Computed values

interstitial Cl in non-crystalline In-Ga oxide of metal ratio In:Ga = 1:2, at a site where it rests at charge -1 as a chloride ion, with Cl bonded to Ga at 2.33 Å, Fermi level at the conduction band minimum, against ½Cl2 by r2SCAN meta-GGA (remark: a learned potential made the glass; not checked against measurements; one site in one model; includes a lasting rearrangement of the glass) → E^f (q = -1) -0.36 eV